With r²SCAN, we obtain for a (11-1) slab of Be8Sn8BiAs12P3 [C2, monoclinic] (remark: may be polar) a surface energy of 0.82 J/m2.
Calculations on ordered MgSiAs0.5P1.5 [C2, monoclinic] with HSE yield an energy of formation of -0.47 eV/atom.
With HSE, we obtain for Ag16Al7B8AsO32 [I-4, tetragonal] a computed band gap of 0.00 eV.
With r²SCAN, we obtain for KInTe2 [I4/mcm, tetragonal] an energy of the cheapest swap of two unlike atoms of 2.73 eV.
With r2SCAN+rVV10, we obtain for Sc2Se5O13 [P-1, triclinic] a density of 4.36 g/cm³, an energy above competing phases of -15 meV/atom and a cohesive energy of 4.57 eV/atom.
Calculations on Mn_As in monazite-type neodymium arsenate with the study of a defect in HSE06 (with r2SCAN's lattice and size correction) (remark: 4f levels left out) yield a defect's donor level by HSE06, below the conduction-band bottom of 4.97 eV, a defect's acceptor level by HSE06, above the valence-band top of 3.11 eV and a defect's deepest level by HSE06, from the nearer band edge of 3.11 eV.
Calculations on a (10-17) slab of Nd2Ga2Te [R-3m, rhombohedral] with r²SCAN yield a surface energy of 0.99 J/m2.
In experiments on Ga2GeO5 (Pnnm), the density is 4.98 g/cm³. With r²SCAN, we obtain for Ga2GeO5 [P-1, triclinic] a density of 5.74 g/cm³, an energy above competing phases of 12 meV/atom and a cohesive energy of 4.94 eV/atom.